First-principles data

Q: What does r2SCAN+rVV10 give for Pb2Sn2Se3S (space group I4/mmm)?
A: The formation energy is -0.56 eV/atom.